First-principles data

DFT-PBEsol predicts that Mo2CrN3 in P-3m1 (at 1.5 gigapascals) has a net magnetic moment μ of 0.45 μ_B/atom. Stillinger-Weber (force field) gives ordered CdS0.25Se0.75 in P3m1 a lowest Γ-point phonon frequency excluding acoustic modes (imaginary reported as negative) of 51.66 cm^-1. MACE-MPA-0 (machine-learned potential) predicts that ordered PbS0.5Se0.5 in P21/m (under uniaxial strain of +1.2% in the [001] direction) has an elastic strain energy of 0.522 meV per atom and a uniaxial stress (tension positive) of 0.492 GPa. SCAN predicts that MoTiS4 in Cmmm (in the MoZrS4 lattice) has a calculated band gap of 0.00 eV. DFT-PBE predicts that TmAu2In in Fm-3m (on the lattice of TmCu2In) has a net magnetic moment μ of 0.34 μ_B/atom. PET-OMAD-S (machine-learned potential) predicts that PbZrO2Se in P4mm (-2% biaxial strain parallel to (100)) has a mean atomic volume of 18.7 Å³/atom. HSE06@PBE gives a sheet of Bi2S3 an ionization potential of 6.82 eV. DFT-PBEsol gives O3-NaScO2 (+1.5% biaxial strain parallel to (0001)) a lowest Γ-point phonon frequency excluding acoustic modes (imaginary reported as negative) of 160.9 cm^-1, a relative permittivity εr (electronic contribution, averaged over directions) of 3.882, a directionally averaged long-wavelength refractive index of 1.970 and a birefringence (ne − no) of -0.295.